DFT results

crystal	symmetry	theory	result
Cu15Pd2Sr2	R-3m	DFT-r2SCAN	calculated energy gap 0.00 eV
GaPtPdSc	F-43m	DFT-r2SCAN	real part of the dielectric constant at a wavelength of 633 nm -6.9; imaginary dielectric function ε_2(633 nm) 9.1